Calculated properties

DFT-PBEsol gives O4 Sn1 Sr2 (No. 138) (-0.5% uniaxial strain along [001]) an atomic volume of 14.8 A^3/atom.

EAM (force field) predicts that WNi7 (P-6m2) (+1.5% uniaxial strain along [1-100]) has an energy relative to the unstrained structure of 0.522 meV per atom and an applied uniaxial stress (σ > 0 for tension) of 1.231 GPa.

PET-OMat-S (machine-learned potential) predicts that Al1 Au2 Cu1 Te4 (No. 1) has an atomic volume of 29.3 A^3/atom.

DFT-r2SCAN predicts that Mg3 Mn1 O4 (No. 47) (+1.6% biaxial strain in the (010) plane, other dimensions held) has a net spin moment of 0.00 μB per atom.

DFT-PBEsol predicts that ordered Cd₀.₅Zn₀.₅SnO₂ (No. 65) has a computed VBM–CBM gap of 0.00 eV.

DFT-PBEsol gives Fe3CoNi12 (P4/mmm) a net spin moment of 1.11 μB per atom.

PBEsol+DMFT predicts that Al1 Ti2 W1 (No. 123) has a computed VBM–CBM gap of 0.00 eV.

B3LYP predicts that POCl3 (Pmn21) (at 4.5 GPa) has a computed lowest direct band-gap energy E_dir of 6.704 eV and a median optical transition energy of 12.41 eV.

DFT-r2SCAN gives ZrRuOsAl (F-43m) an atomic volume of 15.5 A^3/atom.

PET-OMat-S (machine-learned potential) gives RhPtNiGa (F-43m) (+2.25% biaxial strain in the (110) plane, other dimensions held) an energy relative to the unstrained structure of 17.62 meV per atom and a half-trace of the in-plane stress tensor (compression negative) of 8.627 GPa.

DFT-r2SCAN gives Al3 Co1 Hf1 Ni2 Zr2 (No. 38) (+2% biaxial strain in the (001) plane, other dimensions held) an average nearest-neighbour interatomic distance of 2.587 angstrom, a minimum first-shell coordination distance d_min of Al of 2.462 angstrom and a maximum distance from Al to its first-shell neighbors of 3.049 angstrom.

PET-OMat-S (machine-learned potential) predicts that ordered Cd₀.₅Zn₀.₅S₀.₂₅Te₀.₇₅ (No. 160) (on the lattice of Mg2Zn2STe3) has an incompressibility of 47 GPa.

HSE06+D3 gives CSe2 (P42/mnm) a computed VBM–CBM gap of 3.26 eV.

PET-OMat-S (machine-learned potential) predicts that Ga4Sb3N (Pm-3m) has an atomic volume of 21.8 A^3/atom.

WC gives Cd1 Pd2 Sc1 (No. 225) (remark: doubtful: it includes the strain energy of another functional's geometry) a formation energy of -0.74 eV/atom.

DFT-PBEsol predicts that Mo1 Ta1 Ti2 (No. 123) has a formation energy of 0.01 eV/atom.

DFT-r2SCAN gives a sheet of Cl2 Nb1 Se2 an IP of 5.51 eV.

DD-RSH-CAM gives TlRbK2Cl4 (P2/m) a computed VBM–CBM gap of 6.82 eV.

DFT-HSE06 gives Al2 Hg1 Te4 (No. 111) an incompressibility of 33 GPa.

DFT-PBEsol predicts that Cr3 Ge1 (No. 225) has an electronic DOS in a window of about ±0.2 eV centered on the Fermi energy of 0.874 states/eV per atom, a Fermi velocity averaged over the Fermi surface of 2.235 10⁵ m/s, a spin polarization near the Fermi level of -35.46 %, a largest atomic spin magnetic moment of 1.332 Bohr magnetons, a magnetocrystalline anisotropy per atom (positive favours an easy axis over an easy plane) of 0.000 meV per atom and a Ku of 0.000 MJ/m³.

DFT-PBEsol predicts that F4 O2 Rb2 Te1 (No. 87) (-2.25% uniaxial strain along [100]) (remark: doubtful: two programs disagree under PBEsol) has an optical constant k at λ = 193 nm of 0.165.

SOGGA predicts that ZrNiSi (Pnma) has an atomic volume of 14.5 A^3/atom.

DFT-HSE06 predicts that Hf3ZrNi4Ga2Sb2 (C2) has a computed lowest direct band-gap energy E_dir of 0.639 eV.

optPBE-vdW gives epsilon-Cu₃Sn (No. 59) (+3% shear strain between [010] and [100]) an electronic DOS in a window of about ±0.2 eV centered on the Fermi energy of 0.277 states/eV per atom, an energy relative to the unstrained structure of 2.221 meV per atom and a τ_shear of 1.567 GPa.